Simulation summary

| Crystal | Symmetry | System | Functional | Remark | ΔEf [eV atom⁻¹] |
|---|---|---|---|---|---|
| W6AgSe8 | R-3 | - | optB88-vdW | doubtful: it includes the strain energy of another functional's geometry | -0.3 |
| C14H8S2 | P21/c | - | rVV10 | - | -0.1 |
| Tl4SSe | C2/m | - | r2SCAN | doubtful: it includes the strain energy of another functional's geometry | -0.4 |
| ReCo3 | P63/mmc | - | HSE06 | doubtful | 0.3 |
| Ag2MnGaSe4 | Aem2 | - | PBEsol | - | -0.3 |
| Sr2Ag2TiSe5 | C2/m | - | PBEsol | - | -1.1 |
| Fe3CoPt4 | P4/mmm | - | N12 | doubtful: it includes the strain energy of another functional's geometry | -0.2 |
| CaSnS2 | P4/nmm | P21/m before relaxation | rMS-RPBEl | - | -1.2 |